Formula	Symmetry	System	Theory	Mean distance from As to its 9 nearest neighbours [Å]	Mean distance from Bi to its 9 nearest neighbours [Å]
BiMg2Li2As	P21/m	4 + 4 superlattice	PBEsol	2.760	2.953